At the the Boltzmann equation for a metal (r2SCAN, scaled by Ziman's formula, with PBEsol's spin-orbit correction) level, lanthanum lead oxide (La7Pb3O2) (space group Cmmm) shows a phonon-limited resistivity at 77 K from the Ziman formula (r2SCAN, including any spin-orbit correction) of 14.96 μΩ·cm. At the the Boltzmann equation for a metal (r2SCAN, scaled by Ziman's formula, with PBEsol's spin-orbit correction) level, TlSn4Se8 (space group R-3m) shows a phonon-limited resistivity at 77 K from the Ziman formula (r2SCAN, including any spin-orbit correction) of 37.33 μΩ·cm. At the the Boltzmann equation for a metal (r2SCAN, scaled by Ziman's formula, with PBEsol's spin-orbit correction) level, BiIn4Te3 (space group Pm-3m) (spin-orbit: if heavy) shows a phonon-limited resistivity at 77 K from the Ziman formula (r2SCAN, including any spin-orbit correction) of 5.30 μΩ·cm. At the the Boltzmann equation for a metal (r2SCAN, scaled by Ziman's formula, with PBEsol's spin-orbit correction) level, Ta2NbC3 (space group Immm) shows a phonon-limited resistivity at 77 K from the Ziman formula (r2SCAN, including any spin-orbit correction) of 3.38 μΩ·cm. At the the Boltzmann equation for a metal (r2SCAN, scaled by Ziman's formula, with PBEsol's spin-orbit correction) level, CuSn2 (space group Fm-3m) shows a phonon-limited resistivity at 77 K from the Ziman formula (r2SCAN, including any spin-orbit correction) of 1.71 μΩ·cm. According to the Boltzmann equation for a metal (r2SCAN, scaled by Ziman's formula, with PBEsol's spin-orbit correction), Sc5TeSe5 (space group C2/m) has a phonon-limited resistivity at 77 K from the Ziman formula (r2SCAN, including any spin-orbit correction) of 7.32 μΩ·cm. According to the Boltzmann equation for a metal (r2SCAN, scaled by Ziman's formula, with PBEsol's spin-orbit correction), Y3As2Te (space group P-3m1) has a phonon-limited resistivity at 77 K from the Ziman formula (r2SCAN, including any spin-orbit correction) of 2.97 μΩ·cm. At the the Boltzmann equation for a metal (r2SCAN, scaled by Ziman's formula, with PBEsol's spin-orbit correction) level, hafnium niobium boride (HfNbB2) (space group Amm2) shows a phonon-limited resistivity at 77 K from the Ziman formula (r2SCAN, including any spin-orbit correction) of 1.17 μΩ·cm.